- Ta3Mo in Imma, (110) surface, 7.9 Å film: r2SCAN meta-GGA work function 4.0 eV
- Sc2Pt2Ga, (100)-oriented film, ≈8-Å-thick layer with the outermost Ga substituted by Sn, indices in the ordered crystal's lattice basis: optB88-vdW work function 4.5 eV
- TiMo8(100) in C2/m, monoclinic, 12.0 Å thick film: HSE06 hybrid DFT work function 3.9 eV
- SrPdSi3(100) in I4mm, tetragonal, 8.5 Å thick film: optPBE-vdW work function 4.0 eV
- YZr2Zn(110) in P4mm, tetragonal, 4.6 Å thick film: GGA-PBEsol work function 3.6 eV
- MgNi5P2(010) in Immm, orthorhombic, 12.7 Å thick film: r2SCAN meta-GGA work function 4.1 eV
- BaPdAlSi2(100) in I-4m2, tetragonal, 6.4 Å thick film: DFT-LDA work function 3.5 eV
- TiNbNi2Zn2, (10-10)-oriented film, with a thickness of about 15 Å: HSE06 hybrid DFT work function 4.7 eV
- CeTeCl(100) in P4/nmm, tetragonal, 4.4 Å thick film: GGA-PBEsol work function 4.4 eV
- Mg3Zn2Sn in P4/mmm, (110) surface, 4.7 Å film: HSE06 hybrid DFT (remark: doubtful) work function 3.8 eV
- ordered Ga0.4Al0.6(10-11) in R-3m, rhombohedral, 5.0 Å thick film: r2SCAN+SOC work function 4.0 eV
- Ti3MoIr2(100) in Cmmm, orthorhombic, 10.9 Å thick film: r2SCAN meta-GGA work function 4.7 eV
- Ti2InN in R-3m, (11-20) surface, 7.7 Å film: DFT-LDA work function 3.5 eV
- Pr2BiO2(101) in I4/mmm, tetragonal, 3.8 Å thick film: GGA-PBEsol work function 3.0 eV
- CuGa2Te4, (101)-oriented film, with a thickness of about 10 Å, orientation given in the ordered crystal's own axes: HSE06 hybrid DFT work function 5.4 eV
- MnRh5Cu2(100) in I4/mmm, tetragonal, 5.6 Å thick film: GGA-PBEsol work function 4.9 eV
- Cu2I3(010) in Cc, monoclinic, 12.3 Å thick film: HSE06 hybrid DFT work function 6.4 eV
- Y2CuAl3 in P63/mmc, (10-10) surface, 9.5 Å film: GGA-PBEsol work function 3.3 eV
- PtCoGe(11-20) in P3m1, trigonal, 6.1 Å thick film: r2SCAN meta-GGA work function 4.8 eV
- Hf2TaAu(110) in P4/mmm, tetragonal, 9.5 Å thick film: GGA-PBEsol work function 4.3 eV
- scandium monoselenide (ScSe) in P-6m2, hexagonal, (11-20)-oriented surface, 16.3 Å thick film: r2SCAN+rVV10 work function 3.3 eV
- CoNiB(010) in Fdd2, orthorhombic, 4.6 Å thick film: HSE06 hybrid DFT (remark: doubtful) work function 5.2 eV
- HfRuNiSi2(100) in I-4m2, tetragonal, 5.7 Å thick film: HSE06 hybrid DFT work function 4.5 eV
- SrMg3La2(110) in P4/mmm, tetragonal, 11.3 Å thick film: v2-sregTM work function 3.1 eV